Calculated properties

compound; symmetry; system; theory; remark; result
IrRhPb₄; No. 123; -; DFT (LDA); -; density of states within about 0.2 eV of the Fermi level 0.466 states/eV per atom
YMn₃Ni₂; No. 191; -; DFT-PBEsol; not the ground state; "density of states within about 0.2 eV of the Fermi level 1.341 states/eV per atom; spin polarisation near the Fermi level -8.50 %; largest spin moment on one atom 0.984 μB"
Mn₃FePdNi₃; No. 99; -; hybrid DFT (HSE06); -; "density of states within about 0.2 eV of the Fermi level 0.181 states/eV per atom; spin polarisation near the Fermi level 18.95 %; largest spin moment on one atom 4.093 μB"
Y₂Ni₂CGe₂; No. 12; at 4 GPa; DFT (r2SCAN); -; density of states within about 0.2 eV of the Fermi level 0.607 states/eV per atom
CaIrO₃; No. 182; at 4 GPa; DFT (LDA); -; density of states within about 0.2 eV of the Fermi level 0.516 states/eV per atom
MnP-type MoAs; No. 62; +0.75% [010] uniaxial strain; DFT (r2SCAN); -; "density of states within about 0.2 eV of the Fermi level 0.539 states/eV per atom; energy relative to the unstrained cell 0.539 meV/atom; uniaxial stress, positive in tension 1.316 GPa"
Co3Si; P63/mmc; +3% uniaxial strain along [1-100], other dimensions held; hybrid DFT (HSE06); -; "density of states within about 0.2 eV of the Fermi level 0.491 states/eV per atom; energy relative to the unstrained cell 13.01 meV/atom; uniaxial stress, positive in tension 13.35 GPa"
MgAg₅Zn₂; No. 139; -; DFT (r2SCAN); doubtful: the k-mesh, or the interpolation on it, may be too coarse; density of states within about 0.2 eV of the Fermi level 0.286 states/eV per atom